First-principles data

Al3N2P (Amm2) / PBE+D3(BJ) (remark: doubtful) / hole effective mass mh* harmonically averaged over directions: 0.461 m_e
Mo4SSe7 (Pm), under uniaxial strain of +2% in the [100] direction, other dimensions fixed / GFN1-xTB (tight binding) (remark: doubtful: it relaxed to a cell whose proportions differ from the given one's by over 8%) / hole effective mass mh* harmonically averaged over directions: 1.252 m_e / E(ε) − E(0): 3.067 meV atom⁻¹ / uniaxial stress (+ tensile, − compressive): 2.399 GPa
GeN8Si2Sn3 (Pm), (100) in-plane biaxial strain of +1.5%, no out-of-plane cell relaxation / revPBE+D3(BJ) (remark: doubtful) / hole effective mass mh* harmonically averaged over directions: 2.159 m_e
hafnium zirconium oxide (HfZrO4) (I41/a), under uniaxial strain of +2.4% in the [001] direction, other dimensions fixed / DFT-PBEsol / hole effective mass mh* harmonically averaged over directions: 1.242 m_e / E(ε) − E(0): 5.394 meV atom⁻¹ / uniaxial stress (+ tensile, − compressive): 6.854 GPa
BaSrMg4As4 (P-3m1) / DFT-PBE / hole effective mass mh* harmonically averaged over directions: 0.247 m_e
tin tungsten oxide (SnWO5) (Pm) / DFT-PBE (remark: doubtful) / hole effective mass mh* harmonically averaged over directions: 2.050 m_e
GeSi4C5 (R3m), on the lattice of SnSi4C5 / GFN1-xTB (tight binding) / hole effective mass mh* harmonically averaged over directions: 0.918 m_e
potassium bismuth oxide (KBiO2) (R-3m) / DFT-PBEsol / hole effective mass mh* harmonically averaged over directions: 2.506 m_e
BN (Fmm2), -1.2% uniaxial strain along [100] / r²SCAN+rVV10 / hole effective mass mh* harmonically averaged over directions: 0.920 m_e / E(ε) − E(0): 3.652 meV atom⁻¹ / uniaxial stress (+ tensile, − compressive): -10.84 GPa
GeSi2 (P3m1), uniaxially strained by +2% along [0001] / GFN1-xTB (tight binding) / hole effective mass mh* harmonically averaged over directions: 0.249 m_e / E(ε) − E(0): 3.566 meV atom⁻¹ / uniaxial stress (+ tensile, − compressive): 2.496 GPa
F2HIn (P4/mmm), (001) in-plane biaxial strain of -2.4% / PBEsol+D3(BJ) / hole effective mass mh* harmonically averaged over directions: 0.548 m_e / E(ε) − E(0): 17.35 meV atom⁻¹ / half-trace of the in-plane stress tensor (compression negative): -7.212 GPa
Ge2HfO6Zr (Pmm2) / DFT-PBEsol (remark: doubtful) / hole effective mass mh* harmonically averaged over directions: 0.712 m_e
cadmium sulfide (CdS) (P63mc) / DFT-r2SCAN / hole effective mass mh* harmonically averaged over directions: 0.376 m_e [measured: CdS (phase not stated): hole mass 0.8 m_e (weighted average)]
SSb2SeTe (R3m) / PBE+D3 (remark: doubtful) / hole effective mass mh* harmonically averaged over directions: 0.220 m_e
aluminum oxide (Al2O3) (R3m), uniaxially strained by -2.4% along [0001] / GLLB-SC / hole effective mass mh* harmonically averaged over directions: 0.934 m_e
GeSb2SeTe3, sheet, +1% uniaxial strain along a shortest lattice vector, other dimensions held / GLLB-SC / hole effective mass mh* harmonically averaged over directions: 0.271 m_e
tungsten molybdenum selenide (WMoSe4) (C2/m), uniaxially strained by -4.5% along [010] / PBE+D3(BJ) (remark: doubtful) / hole effective mass mh* harmonically averaged over directions: 1.040 m_e
AlB3N4 (Pmm2), P = 1.5 GPa / GFN1-xTB (tight binding) (remark: doubtful: it relaxed to a cell whose proportions differ from the given one's by over 8%) / hole effective mass mh* harmonically averaged over directions: 1.341 m_e
In5GaAl2N8 (Cm), -1.2% biaxial strain in the (001) plane / DFT-PBEsol / hole effective mass mh* harmonically averaged over directions: 0.273 m_e / E(ε) − E(0): 3.347 meV atom⁻¹ / half-trace of the in-plane stress tensor (compression negative): -3.192 GPa
Sc2InAl2N5 (Immm), -3% uniaxial strain along [100] / DFT-r2SCAN / hole effective mass mh* harmonically averaged over directions: 0.522 m_e / E(ε) − E(0): 13.69 meV atom⁻¹ / uniaxial stress (+ tensile, − compressive): -13.90 GPa
silver tantalum niobium oxide (Ag2TaNbO6) (R-3) / DFT-PBEsol / hole effective mass mh* harmonically averaged over directions: 1.708 m_e
GeN4SiZn2 (Pc), (001) in-plane biaxial strain of +2% / DFT-PBEsol / hole effective mass mh* harmonically averaged over directions: 1.082 m_e / E(ε) − E(0): 10.04 meV atom⁻¹ / half-trace of the in-plane stress tensor (compression negative): 7.492 GPa
GeO8SiZr2 (I-4), uniaxially strained by -3.6% along [001] / DFT-PBE (remark: doubtful) / hole effective mass mh* harmonically averaged over directions: 2.400 m_e
AsO4Ta (Cmmm), P = 1.5 GPa / DFT-PBEsol / hole effective mass mh* harmonically averaged over directions: 1.869 m_e
magnesium lanthanum tantalum oxide (Mg2LaTaO6) (R-3) / revPBE (remark: doubtful) / hole effective mass mh* harmonically averaged over directions: 1.736 m_e
tin selenide (SnSe2) (I-42d) / RPBE (remark: doubtful) / hole effective mass mh* harmonically averaged over directions: 0.607 m_e
cadmium zinc sulfide (CdZnS2) (Cm), +5.4% [100]/[010] shear strain / DFT-PBEsol / hole effective mass mh* harmonically averaged over directions: 0.376 m_e / E(ε) − E(0): 4.138 meV atom⁻¹ / τ_shear: 1.115 GPa
magnesium zinc oxide (MgZnO2) (P4/mmm) / LDA (VWN) / hole effective mass mh* harmonically averaged over directions: 0.733 m_e
cubic BaO3Zr (Pm-3m), (001) in-plane biaxial strain of +1.5% / AM05 (remark: doubtful) / hole effective mass mh* harmonically averaged over directions: 1.221 m_e
Br2NbSe2 (C2/m), (001) in-plane biaxial strain of +1.2% / r²SCAN+D3(BJ)-ATM (remark: doubtful) / hole effective mass mh* harmonically averaged over directions: 1.635 m_e
Ge3O4Sn (Pm) / rev-vdW-DF2 / hole effective mass mh* harmonically averaged over directions: 0.588 m_e
MgSTe5Zn5 (P3m1) / rev-vdW-DF2 / hole effective mass mh* harmonically averaged over directions: 0.246 m_e